Computed values

HfMoS2Te2 (space group P3m1, #156); r2SCAN+rVV10; calculated VBM–CBM gap: 0.0 eV
Ti2WPd (space group P4/mmm, #123); PBEsol; (ρλ)_avg over directions: 10.84 10⁻¹⁶ Ω m²; ρ0λ within the basal plane: 9.021 10⁻¹⁶ Ω m²; ρ × λ parallel to the c axis: 18.13 10⁻¹⁶ Ω m²; polycrystalline Poisson's ratio ν (Hill average): 0.336; isotropic aggregate VP: 5.191 km s⁻¹; transverse elastic wave velocity in the polycrystal: 2.581 km s⁻¹